Ba₃Sr₃Au₄Al₄O₁₀ in R3, #146 by r2SCAN => G-modulus 36 GPa, elastic modulus 94 GPa
GeSiTe3 in R-3 by r²SCAN+rVV10 => G-modulus 11 GPa, elastic modulus 27 GPa
Li₅Ir₄H in P6₃/mmc, #194 by r²SCAN+rVV10 => G-modulus 68 GPa, elastic modulus 175 GPa
CoBO3 in P-31c by r2SCAN => G-modulus 161 GPa, elastic modulus 394 GPa
Mg₂GeO₄ in I4̄2d, #122 by r2SCAN => G-modulus 40 GPa, elastic modulus 106 GPa; vs expt.: Mg2GeO4 (spinel, Fd-3m): shear modulus = 110 GPa (single crystal, 298 K)
Lu3CuO6 in P-1 by r²SCAN+U => G-modulus 76 GPa, elastic modulus 197 GPa
W9N in Amm2 by r2SCAN => G-modulus 162 GPa, elastic modulus 417 GPa
YGe₂Si₆O in R3̄m, #166 by r2SCAN => G-modulus 66 GPa, elastic modulus 162 GPa
beta-SeO₂ by r²SCAN+rVV10 => G-modulus 18 GPa, elastic modulus 45 GPa
CdAlBiTe in R3m by r²SCAN+rVV10 => G-modulus 19 GPa, elastic modulus 51 GPa
Mn₂V₃F₁₀ in C2/m, #12 by r²SCAN+U => G-modulus 19.6 GPa, elastic modulus 51.5 GPa
ScOF in P2₁/m, #11 by r2SCAN => G-modulus 65 GPa, elastic modulus 168 GPa